Computed values

Compound & System & Theory & Remark & Smallest bonded O–Hf distance [Å] & O-Hf bond length (max) [Å] & O(surface)-Zr(adsorbate) bond distance [Å] \\
\hline
OH-terminated m-HfO2(-111) (terminal OH: 2.3 nm⁻², bridging OH: 2.3 nm⁻²) & surface O atom (bonded to 3 Hf, and to Zr of the adsorbate; 1.3 Å below the adsorbate-free surface's top heavy atom) beside reacted Zr(NMe2)4 (split into C6H18N3Zr (on Hf and O) and C2H7N (with H from the slab, with no bond to the surface)), adsorbate coverage of 0.76 per nm² & r2SCAN+rVV10 & other products may be lower & 2.20 & 2.27 & 2.23 \\